Calculated properties

At the DFT-r2SCAN level, interstitial F in tetragonal Mo₂Si (I4/mcm) shows a binding energy of a single interstitial F atom of -0.14 eV, a V(host + one F atom) − V(host) of 12.6 Å³ and a ΔM_tot of the cell on adding one F atom of 0.00 Bohr magnetons.

According to r2SCAN+rVV10, orthorhombic PtCs₂Sb₂ (Cmcm) has a shear modulus of 8 GPa and a modulus of elasticity of 21 GPa.

According to DFT-r2SCAN, ThAu2Al2 (P4/nmm) has an elongation of the equilibrium morphology of 1.02, a flatness of the equilibrium crystal habit of 1, a surface area fraction of the dominant form on the equilibrium crystal shape of 39 %, a ⟨γ⟩_Wulff of 1.432 J/m2, an energy of formation of a 5 nm nanocrystal of -0.547 eV per atom and an equilibrium morphology sphericity of 0.96.

According to DFT-r2SCAN, the (11-2) surface of Rh4Al13 (C2/m) has a surface energy per unit area of 1.4 J/m2.

At the DFT-r2SCAN level, orthorhombic Cu₂Mg₅Ba (Immm) shows a minimum anti-site pair energy of 1.00 eV.

At the DFT-r2SCAN level, the D019 PtCo₃(10-10) surface shows a surface energy per unit area of 2.1 J/m2.

At the r2SCAN+U level, orthorhombic Fe₂Sr₂O₅ (Fmmm) shows a largest local moment of 3.87 Bohr magnetons, a saturation magnetization of 0.00 T and an E(lowest non-FM order) − E(FM) of -185 meV per magnetic atom. In the lab, Fe2Sr2O5 (Pnma) shows an ordered moment of 4.5 μB (for Fe, 77 K).

According to r2SCAN+rVV10, cubic Nb₂SrO₆ (Pm-3) has a mass per unit volume of 4.99 g cm⁻³, an energy relative to competing phases of 89 meV/atom and a cohesive energy E_c of 6.71 eV per atom. Experiment gives Nb2SrO6 (monoclinic, P21/c) a density of 5.11 g/cm³ (298 K).

At the HSE06 with spin-orbit coupling where it matters, over all directions level, dolomite-type BaTi(BO3)2 (R-3) shows an electron effective mass m* of 2.50 m_e.

According to DFT-r2SCAN, orthorhombic AlNb₃C (Cmcm) has an E_f of -0.5 eV per atom.

According to DFT-r2SCAN, orthorhombic InZr₄C₂ (Cmcm) has an elongation of the equilibrium morphology of 1.01, a flatness of the equilibrium crystal habit of 1.009, a surface area fraction of the dominant form on the equilibrium crystal shape of 42 %, a ⟨γ⟩_Wulff of 1.75 J/m2, an energy of formation of a 5 nm nanocrystal of -0.457 eV per atom and an equilibrium morphology sphericity of 0.91.

According to r2SCAN+rVV10, rhombohedral ordered Ga₀.₅Al₀.₅Sb (R3m) has a volume of 29 Å³/atom.